Simulation summary

With r2SCAN, we obtain for As as a dilute alloying solute in Mn5Si3-type pentavanadium trisilicide (remark: it replaces Si) an E_sol at the solubility limit of 0.22 eV and a solute relaxation volume of 2.0 Å³ per solute atom.
Calculations on C6H4N3NaO3S (P21/c) with r2SCAN+rVV10 yield an area-normalized exfoliation energy of 11.7 meV/Å^2, an E_exf of 8 meV/atom, a monolayer ionization energy of 6.34 eV and a monolayer electron affinity χ of 2.63 eV.
With HSE06, we obtain for a low-temperature clinopyroxene LiCrSi2O6(100) slab (outermost layer half a layer of O, subsurface O, Si, Si, O, 2 O and LiCr, from the bulk band edges) an IP of 8.50 eV.
With r2SCAN, we obtain for the complex formed by a calcium dopant on a hafnium site and an aluminum dopant on a hafnium site in monoclinic hafnium oxide a metastable E(2-/3-) - E_VBM of 1.12 eV.
With r2SCAN+rVV10, we obtain for a chemically disordered alloy of CdSn0.25Si0.75As2 (I-42d) a formation energy of -0.18 eV per atom.
With r2SCAN, we obtain for a neutral vacant oxygen site in monoclinic Ta12MoO33 (C2) (Wyckoff position 2b (0, -0.0, 0.5), in the O-rich limit) an E_f of 4.99 eV.
With r2SCAN, we obtain for Sn as a dilute alloying solute in lautite (CuAsS) (Pnma) (remark: it replaces As; with a chemical potential of -0.06 eV for the replaced atom) a solution energy relative to the elemental solute of -0.15 eV.
Calculations on monoclinic MgV8O20 (Pm) with HSE06 yield a calculated bandgap in the monolayer limit of 1.34 eV.
With r2SCAN with HSE06 band edges, we obtain for a vacant barium site in monoclinic Ba4Ga2O7 (P2_1/c) (on the 4e position, fractional coordinates 0.25, 0.55, 0.79) an E(2+/1+) - E_VBM of 0.18 eV, an E_CBM - E(2+/1+) of 4.86 eV, an E(1-/2-) - E_VBM of 1.39 eV and an E_CBM - E(1-/2-) of 3.66 eV.
With r2SCAN+rVV10, we obtain for a tetragonal Sr4Bi2O(001) slab (I4/mmm) (outermost layer Sr, subsurface Bi) an occupied surface-state energy relative to the VBM of 0.35 eV and a direction-averaged surface stress (tensile positive) of 0.6 N/m.
With r2SCAN+rVV10 with HSE06 band edges, we obtain for antisite fluorine on the oxygen sublattice in orthorhombic niobium oxytrifluoride (NbOF3) (Cmcm) (remark: further charges may be stable; Its formation energy is below zero at every Fermi level, so either the crystal takes up this defect in bulk, or a competing phase that would limit it isn't listed) a no. of unpaired e⁻ (charge +1) of 0.00 and a no. of unpaired e⁻ (charge 0) of 1.
Calculations on one europium and one silicon atom with their lattice sites swapped in orthorhombic CsEuSiS4 (P2_12_12_1) (charge: 0) with r2SCAN+rVV10 (remark: ends as another defect, in which an exchanged atom lies far from the site that it was given) yield an energy cost of swapping two nearby atoms of 2.43 eV.
With r2SCAN with HSE06 band edges, we obtain for As on Se's site in Cu2TiSe3 (C2/m) (site 4i at 0.24 0 0.21) an E(0/1-) - E_VBM of 0.05 eV and an E_CBM - E(0/1-) of 0.79 eV.
With r2SCAN+rVV10, we obtain for a monoclinic Na(CH4ON2)Cl·H2O(20-1) slab (C2) (outermost layer H, subsurface O, H and H, from the bulk band edges) an IP of 7.25 eV.
Calculations on a chemically disordered alloy of Hf0.5Ta0.5C (Fm-3m) with r2SCAN yield an average Hf–C nearest-neighbor distance of 2.29 angstrom and an average Ta–C nearest-neighbor distance of 2.26 angstrom.
With HSE06, we obtain for a weberite-type Ag2ZnAlF7(001) slab (outermost layer F, subsurface 2 F, from the bulk band edges) an IP of 8.18 eV.
With r2SCAN with HSE06 band edges, we obtain for Mg on Sc's site in ScTiSbO6 (P-31c) (in the growth that favours it most) a midgap formation energy of 0.69 eV.
Calculations on an orthorhombic Ag2HgSiO4(010) slab (Fmm2) (outermost layer half a layer of Ag, subsurface O) with r2SCAN yield a Δz of surface Ag (positive away from the slab center) of -0.75 angstrom.
With r2SCAN on a learned potential's paths, we obtain for magnesium vacancy hopping in hexagonal Mg2IrSn (P6_3/mmc) (path: the easiest) a migration barrier E_m of 0.03 eV.
With r2SCAN, we obtain for the complex formed by interstitial hydrogen and a germanium dopant on a lanthanum site in hexagonal lanthanum oxide (remark: the host may rearrange around Ge_La–H_i(0)) an E(2+/0) - E_VBM of 2.43 eV.
Calculations on interstitial nitrogen diffusion in germanium (Ge) (q = -1) with HSE06 (remark: At the lowest form or the saddle a carrier is only weakly bound, and spreads over much of the supercell) yield an energy barrier for migration in three dimensions of 0.76 eV.
Calculations on an orthorhombic Mg2CdS3(132) slab (Fdd2) (outermost layer Mg2CdS3, subsurface Mg2CdS3, from the bulk band edges) with HSE06 yield an IP of 7.04 eV.
With r2SCAN, we obtain for a tetragonal BaMnAsF(100) slab (P4/nmm) (outermost layer BaMnAsF, subsurface BaMnAsF, from the bulk band edges) a CBM depth below vacuum of 2.14 eV.
With r2SCAN with HSE06 band edges, we obtain for a nitrogen dopant on an oxygen site in tetragonal Sr3GeO5 (P4/ncc) (on the 16g position, fractional coordinates 0.16, 0.58, 0.4) a no. of unpaired e⁻ (charge +1) of 2, a no. of unpaired e⁻ (charge 0) of 1 and a no. of unpaired e⁻ (charge -1) of 0.00.
With HSE06, we obtain for a chemically disordered alloy of In6W0.25Te0.75O12 (R-3) a calculated E_g of 3.04 eV.
Calculations on an orthorhombic TiFeSi(010) slab (Amm2) (outermost layer Ti, subsurface Si) with r2SCAN yield a direction-averaged surface stress (tensile positive) of 2.2 N/m.
Calculations on interstitial hydrogen in stannite copper cadmium tin sulfide (growth conditions most conducive to defect formation) with r2SCAN with HSE06 band edges yield a defect formation energy of the +1 charge state for E_F at the valence band edge of 0.85 eV, a defect formation energy of the 0 charge state for E_F at the valence band edge of 1.90 eV and a defect formation energy of the -1 charge state for E_F at the valence band edge of 3.04 eV.
Calculations on a carbon dopant on an arsenic site in orthorhombic K2GeAs2 (Ibam) with r2SCAN+rVV10 with HSE06 band edges yield a ZPL for capture of a valence-band hole (initial charge state -1) of 0.87 eV, a Franck-Condon shift d_FC for capture of a hole by a center of charge -1 of 0.30 eV, an average vibrational quantum for hole capture by a center of charge -1 of 32 meV, a Huang–Rhys factor (lower bound) for hole capture in the -1 charge state of 9.4, a classical nonradiative hole-trapping barrier (defect charge -1 before capture) of 0.26 eV and an emission peak energy for radiative hole capture in charge state -1 of 0.56 eV.
With r2SCAN+rVV10 with HSE06 band edges, we obtain for N on Se's site in LiInSe2 (Pna21) (site 4a at 0.08 0.63 0.38) a no. of unpaired e⁻ (charge +3) of 0.00, a no. of unpaired e⁻ (charge 0) of 1 and a no. of unpaired e⁻ (charge -1) of 0.00.
Calculations on the (100) surface of L12 Cu3Al (Pm-3m) (ending in 2 Cu over CuAl and, on the other side, ending in CuAl over 2 Cu) with r2SCAN yield a surface energy averaged over both terminations of 1.77 J m-2 and a mean surface stress (f_xx + f_yy)/2 (tension positive) of 1.5 N/m.
Calculations on the (010) surface of Ag2Zr(SeO3)2F2 (Cmce) (ending in AgO over Se) with r2SCAN yield a calculated band gap energy at the crystal face of 2.43 eV.
Calculations on a hexagonal Ba5Al5Si(10-10) slab (P-6m2) (outermost layer half a layer of Ba, subsurface Al) with r2SCAN yield a workfunction of 2.09 eV.